| formula | symmetry | theory | result |
|---|---|---|---|
| tetragonal BaSr<sub>3</sub>Pd<sub>2</sub>O<sub>4</sub>F<sub>4</sub> | P4mm, tetragonal | DFT (r2SCAN) | nearest neighbours (Pd–O) 2.04 Å; nearest neighbours (Sr–F) 2.48 Å; nearest neighbours (Ba–F) 2.62 Å |
| HfCl3 | P63/mcm | r2SCAN+rVV10 | nearest neighbours (Hf–Cl) 2.52 Å |